1. Sn2Pt2S6TeSe (space group #8): r2SCAN (remark: doubtful: it includes the strain energy of another functional's geometry) ΔE_mix vs. P3m1 SnPtS3Se and P3m1 SnPtS3Te -1.710 meV/atom